formula	case	method	remark	log10 of the uptake rate on TiN(100) over that on Al2O3 at 250 °C	log10 of the uptake rate on TiN(100) over that on Al2O3 at 400 °C	log10 of the uptake rate on TiN(100) over that on Al2O3 at 550 °C
adsorbate-free TiN(100) paired with non-crystalline Al2O3 bearing 7.2 OH per square nanometre	initial uptake of WOCl4 with no inhibitor, precursor pressure of 10 Pa	transition-state theory on r2SCAN+rVV10 (no better than guessing on published processes)	this method missed its lab check on sticking probabilities; first steps on ideal surfaces, not a film's selectivity; one patch of a glass that a learned potential made; the slab has a lower form; this approach missed its lab check on selectivity; uptake on Al2O3 may be too high; uptake on TiN(100) may be too high	0.0	0.0	0.0